{"formula": "gas-phase dissociation BCl2(StBu) → BCl2 + StBu", "xc": "ωB97M-V//ωB97X-D3(BJ)", "remark": "not checked against measurements", "BDE at 0 K [eV]": 4.47}
{"formula": "SiO2 on Si(001) (model 3)", "case": "model's 3 Si atoms bonded to three Si and one O in the Si in a stack", "xc": "PBEsol on HSE06 geometries", "remark": "atoms' shifts narrowly missed their lab check; one small model of the interface; the frozen core made Si's shifts 12% too large in test molecules", "average initial-state Si 2p core-level binding energy shift with respect to the mean line position within the silicon [eV]": 0.34, "minimum Si 2p binding-energy shift in the initial-state approximation, referenced to the mean line inside the silicon [eV]": 0.08, "Si 2p ΔBE_max (initial state, vs. Si-interior mean) [eV]": 0.60}
{"formula": "reaction 3 MoCl4(g) + 1/2 Si2Cl6(g) + 15/2 H2(g) → Mo3Si(s) + 15 HCl(g)", "xc": "r²SCAN+rVV10//rev-vdW-DF2", "remark": "this method missed its lab check, putting depositions too far uphill", "electronic reaction energy ΔE_r [eV]": 3.41, "ΔG_rxn (200 °C, each gas at 1 bar) [eV]": 0.98, "ΔG_rxn (300 °C, each gas at 1 bar) [eV]": 0.47, "ΔG_rxn (400 °C, each gas at 1 bar) [eV]": -0.04}
{"formula": "Al(OiPr)3 adsorbed on bare Cu(111)", "case": "coverage 0.67 per nm², intact", "xc": "r²SCAN+rVV10", "E_def(surface) [eV]": 0.20, "adsorbate distortion energy [eV]": 1.31, "interaction energy between the distorted adsorbate and distorted surface [eV]": -3.77, "E_ads,nl (nonlocal dispersion part of the adsorption energy) [eV]": -0.99}
{"formula": "the Σ3 (111)[1-10] symmetric tilt grain boundary in CsCl-type RhAl", "xc": "GGA-PBEsol", "remark": "not checked against measurements", "W_sep (work of separation) [J/m2]": 3.37}
{"formula": "the gas-phase reaction ZrCl3(SH) → ZrCl3 + SH", "xc": "r²SCAN-D4//PBE0-D3(BJ)", "remark": "not checked against measurements", "BDE at 298 K [kJ mol⁻¹]": 361.6}
{"formula": "gas-phase dissociative electron attachment e⁻ + InEt → In + C2H5⁻", "xc": "B2GP-PLYP-D3(BJ)//ωB97X-D3(BJ)", "remark": "not checked against measurements", "thermochemical threshold at 0 K [eV]": 2.28}
{"formula": "Al(CH3)3 adsorbed on Mo(110)", "xc": "detailed balance with unit sticking on rev-vdW-DF2", "remark": "this method missed its lab check on binding energies; some starts fell apart, so it may be short-lived", "log10(k_des/s⁻¹) at 200 °C": -0.5, "log10(k_des/s⁻¹) at 300 °C": 2.9, "log10(k_des/s⁻¹) at 400 °C": 5.3}